Within r2SCAN meta-GGA, the (113) face of ordered Hf0.5Zr0.5RhSb in P-4m2 is found to have a surface energy σ of 1.82 J/m^2.
Within DFT (PBEsol), Hg2Mo2O7 in P-1 is found to have a bulk modulus K of 23 GPa.
Within r2SCAN meta-GGA, SrGe2 in I41/amd is found to have a shear modulus G of 26 GPa and a Young's modulus E of 65 GPa.
WS2 in P63/mmc (temperature: 300, mass of: W, mass: 96.0) was studied in Boltzmann equation in r2SCAN+rVV10, with W's mass set to 96 (remark: relaxed again to a volume 8% larger than its try's), where its relative coherence contribution to the lattice thermal conductivity at 300 K (BTE, r2SCAN, one element's mass changed) equals 0.03 %, its relative weight of four-phonon processes in the scattering of heat-conducting phonons at 300 K after changing the mass of one atomic species (r2SCAN Boltzmann transport) equals 2.1 %, its mean free path Λ50 at which the normalized cumulative κ_lat reaches 0.5 (r²SCAN BTE, one element's mass modified, T = 300 K) equals 216.9 nm, its κL along a at 300 K (BTE, r2SCAN, one element's mass modified) equals 138.31 W/(m K), its b-axis lattice thermal conductivity at 300 K (BTE, r2SCAN) with the atomic mass of one element changed equals 138.31 W/(m K) and its phonon thermal conductivity in the c direction at 300 K from the BTE with r2SCAN force constants and one element assigned a different mass equals 4.62 W/(m K).
ScAsO4 in Cmmm was studied in HSE06 hybrid DFT, where its theoretical min. direct gap equals 2.71 eV.
ordered Ga0.125Al0.875Sb in F-43m (temperature: 300) was studied in r2SCAN+rVV10, where its κL along the highest-κ direction at 300 K (r2SCAN, BTE) equals 41.54 W/(m K), its isotropic average of the lattice thermal conductivity tensor at 300 K without isotopic disorder (phonon Boltzmann equation, r2SCAN meta-GGA) equals 42.50 W/(m K), its 4ph scattering rate Γ_4ph normalised by the total rate for heat-carrying modes at 300 K (BTE with r2SCAN force constants) equals 16.6 %, its Λ50 at 300 K (phonon BTE, r2SCAN) equals 568.5 nm, its κL along a at 300 K (BTE, r2SCAN) equals 41.54 W/(m K) and its lattice thermal conductivity along the b axis at 300 K (BTE, r2SCAN) equals 41.54 W/(m K).
Ca3Mg2Al4Si4P2 in C2/m was studied in r2SCAN meta-GGA, where its theoretical min. direct gap equals 0.29 eV.
ZrNbCuSi2As2 in P4/nmm was studied in r2SCAN meta-GGA, where its average volume per atom equals 16.2 Å3/atom.